{"compound": "triclinic Mn2 Na3 O5", "space_group": "P-1", "system": "element: Mn", "method": "PBEsol+U+V", "mean U_LR [eV]": 7.16, "average metal–ligand intersite Hubbard V from linear response [eV]": 1.02, "d character of the VBM (PBEsol+U+V) [%]": 14}
{"compound": "rhombohedral Cu1 F6 Li3", "space_group": "R3", "method": "r²SCAN", "volume per atom [Å3/atom]": 9.5}
{"compound": "tetragonal iron tetrafluoride", "space_group": "I4/m", "method": "r2SCAN+U+rVV10", "magnetization M [μB/atom]": 0.00}
{"compound": "monoclinic (H3O)Cl·H2O", "space_group": "Pm", "lab value": "HCl(H2O)2 (solid, P21/c): density 1.46 g/cm³", "method": "optB86b-vdW", "ρ [g/cm^3]": 1.42, "energy relative to competing phases [meV/atom]": 16}
{"compound": "La9Ni", "space_group": "Cmcm", "method": "GGA-PBE", "formation enthalpy [eV per atom]": -0.07}
{"compound": "trigonal F6 Ga1 Li1 Pd1", "space_group": "P-31c", "method": "GGA-PBE", "maximum atomic magnetic moment μ_max [Bohr magnetons]": 1.39, "magnetisation μ0M [T]": 0.00, "energy gain of the FM state over the most stable alternative spin configuration [meV per magnetic atom]": -16}
{"compound": "strontianite (strontium carbonate)", "method": "DD-r2SCANH with spin-orbit coupling", "DD-r²SCANH direct–fundamental gap difference Eg,dir − Eg [eV]": 0.03}
{"compound": "tetragonal Pb1 Y1", "space_group": "I4_1/amd", "method": "r²SCAN", "ρ [g/cm^3]": 8.69, "energy relative to competing phases [meV/atom]": 25, "atomization energy per atom [eV per atom]": 4.14, "electronic DOS g(EF) [per eV per atom]": 0.34}
{"compound": "CsFeI4", "space_group": "Pnma", "method": "HSE", "Eg (HSE06) [eV]": 2.25}
{"compound": "LiNbB2H", "space_group": "Pmmn", "method": "r²SCAN", "formation enthalpy [eV per atom]": -0.44}
{"compound": "monoclinic Al1 La2 Mo1 O6", "space_group": "P2_1/c", "method": "r²SCAN", "formation enthalpy [eV per atom]": -3.18}
{"compound": "trigonal Al1 Cd1 In1 Te4", "space_group": "P3m1", "method": "HSE", "volume per atom [Å3/atom]": 34.9}
{"compound": "tetragonal F1 Mn1 Sb1 Sr1", "space_group": "P4/nmm", "method": "r²SCAN", "formation enthalpy [eV per atom]": -2.06}
{"compound": "hexagonal CoNiP", "space_group": "P-62m", "method": "r²SCAN", "ρ [g/cm^3]": 7.80, "energy relative to competing phases [meV/atom]": 86, "atomization energy per atom [eV per atom]": 4.68, "electronic DOS g(EF) [per eV per atom]": 0.49}
{"compound": "NiVF8", "space_group": "Pc", "method": "r2SCAN+U", "ρ [g/cm^3]": 3.46, "energy relative to competing phases [meV/atom]": 25}
{"compound": "elpasolite Cs2NaLuCl6", "method": "GGA-PBE", "volume per atom [Å3/atom]": 31.7}